| Formula | System | Method | Remark | Result |
|---|---|---|---|---|
| reaction dmpd* → CH3C(CH2)CC(CH2)CH3* + H* on Ru(10-11) | dmpd: 2,4-dimethylpentadienyl | rev-vdW-DF2 | this method missed its lab check | activation barrier relative to the adsorbed reactant 0.29 eV |
| reaction C2H2* → 2 CH* on Mo/N-terminated β-Mo2N(001) | - | optB88-vdW//rev-vdW-DF2 | the same calculation in rev-vdW-DF2 missed its lab check | activation barrier relative to the adsorbed reactant 1.56 eV; transition-state energy relative to the gas-phase reactant -1.09 eV |
| SiCl3OC(CH3)(CHC(CH3)(O))(a) fragmentation to acac(a) + SiCl3(a) on (110)-oriented CsCl-type RuSi with Ru and Si in the terminating layer | acac: acetylacetonate | RPBE//rev-vdW-DF2 | a lower, chelated state may have been missed; DFT didn't follow the whole path; the reactant is unbound in this method, so this means little | activation barrier relative to the adsorbed reactant 1.19 eV |
| HfHNCl(ads) → HfNCl(ads) + H(ads) on HfN(100) with mixed Hf/N termination | - | optB88-vdW//rev-vdW-DF2 | the same calculation in rev-vdW-DF2 missed its lab check; the program warned about an electronic state | activation barrier relative to the adsorbed reactant 1.09 eV |
| surface reaction Al(Me-amd)(C2H5)(ads) → Al(Me-amd)(ads) + C2H5(ads) on CoAl(110) (Al/Co termination) | Me-amd: N,N'-dimethylacetamidinate | rev-vdW-DF2 | this method missed its lab check | activation barrier relative to the adsorbed reactant 0.26 eV |
| reaction Al(CH3)(Cp)* → Al(Cp)* + CH3* on Al/Rh-terminated RhAl(110) | - | r2SCAN+rVV10//rev-vdW-DF2 | the same calculation in rev-vdW-DF2 missed its lab check | activation barrier relative to the adsorbed reactant 1.34 eV |
| reaction Rh(acac)(CO)* → Rh(acac)* + CO* on Rh(211) | acac: acetylacetonate | optB88-vdW//rev-vdW-DF2 | the same calculation in rev-vdW-DF2 missed its lab check | activation barrier relative to the adsorbed reactant 0.38 eV |
| elementary step CHCCH* + * → CHC* + CH* on Mo(321) | - | rev-vdW-DF2 | this method missed its lab check | activation barrier relative to the adsorbed reactant 0.70 eV |
| elementary step CH2C(O)CC(CH)O* + * → CH2C(O)CCO* + CH* on Ir(211) | - | RPBE//rev-vdW-DF2 | - | activation barrier relative to the adsorbed reactant 1.31 eV |
| the reaction CHCHCCHC* → CHCCHC* + CH* on Ni(111) | - | optB88-vdW//rev-vdW-DF2 | the same calculation in rev-vdW-DF2 missed its lab check; the barrier may be too low, as DFT didn't follow the whole path | activation barrier relative to the adsorbed reactant 1.27 eV |
| the reaction CH2N* → HCN* + H* on Cu(111) | - | rev-vdW-DF2 | this method missed its lab check | activation barrier relative to the adsorbed reactant 1.21 eV |
| surface reaction SiClOCH(CH2N(CH3)2)(CH3)(ads) → SiOCH(CH2N(CH3)2)(CH3)(ads) + Cl(ads) on NiSi2(111) with Si termination | - | r2SCAN+rVV10//rev-vdW-DF2 | the same calculation in rev-vdW-DF2 missed its lab check | activation barrier relative to the adsorbed reactant 0.34 eV |
| surface reaction C2H5(a) → CH3(a) + CH2(a) on ZrSi2(021) terminated by Si (cell with c < a < b) | - | r2SCAN+rVV10//rev-vdW-DF2 | the same calculation in rev-vdW-DF2 missed its lab check | activation barrier relative to the adsorbed reactant 2.43 eV |
| CH2* → CH* + H* on the Al-terminated θ-CuAl2(001) surface | - | RPBE//rev-vdW-DF2 | the surface itself rearranges | activation barrier relative to the adsorbed reactant 1.42 eV |
| bond scission in CH3* yielding CH2* + H* on Si-terminated HfSi(210) (axes chosen so that b < c < a) | - | r2SCAN+rVV10//rev-vdW-DF2 | the same calculation in rev-vdW-DF2 missed its lab check | activation barrier relative to the adsorbed reactant 0.91 eV |
| reaction Al(CH3)2ClI(a) → Al(CH3)2I(a) + Cl(a) on Al-terminated γ-TiAl(110) | - | r2SCAN+rVV10//rev-vdW-DF2 | the same calculation in rev-vdW-DF2 missed its lab check; a lower path, on which other bonds change too, may exist; the slab's lower magnetic state isn't used; a reactant or product has no intact minimum; further bonds break past the saddle | activation barrier relative to the adsorbed reactant 0.92 eV |